Simulation summary

BiCuTe2 (P3m1, No. 156) | r²SCAN+rVV10 | energy of formation: -0.15 eV per atom [lab value: BiCuTe2 (phase not stated): formation enthalpy = -0.159 eV/atom (298 K, EMF)]
HfTaVN (P4/nmm, No. 129) | r²SCAN | energy of formation: -0.90 eV per atom
LiTl2NbS4 (Fddd, No. 70) | r²SCAN+rVV10 | energy of formation: -0.92 eV per atom
Sc2Au2Tl (P4/mbm, No. 127) | r²SCAN+rVV10 | energy of formation: -0.71 eV per atom
Ti2W (C2/m) | r²SCAN | energy of formation: 0.04 eV per atom
2H-NbSe2 | r²SCAN+rVV10 | energy of formation: -1.01 eV per atom
Hf6Fe16Si7 (Fm-3m) | r²SCAN | energy of formation: -0.40 eV per atom
Dy2Fe14Al3 (R3m, No. 160) | r²SCAN | energy of formation: -0.13 eV per atom
ordered Ta0.25Nb0.75C (Cmmm, No. 65) | r²SCAN | energy of formation: -0.65 eV per atom
Ag16Ga7SbB8S32 (I-4, No. 82) | r²SCANh | energy of formation: -0.47 eV per atom
Y2Pd3Al5 (Ibam, No. 72) | r²SCAN | energy of formation: -0.83 eV per atom
SrNi4Cu8 (I4/mmm) | r²SCAN | energy of formation: 0.01 eV per atom